DFT results

PET-OMAD-S (machine-learned potential) gives the (0001) surface plane of trigonal Bi2Ti6N in P-3m1, no. 164 (9.6 Å film) a γ_surf of 1.48 J/m2. DFT-HSE06 gives the (110) surface plane of monoclinic Ga2CuBa8 in C2/m, no. 12 (10.8 Å film) (remark: doubtful: it includes the strain energy of another functional's geometry) a γ_surf of 0.28 J/m2. CHGNet 0.3.0 (machine-learned potential) predicts that the (10-10) surface of MgNi3 in P63/mmc (8.9 Å film) has a γ_surf of 1.08 J/m2. DFT-PBEsol gives the (100) surface plane of perovskite GaLuO3 in Pnma, no. 62 (8.3 Å film) a γ_surf of 1.43 J/m2.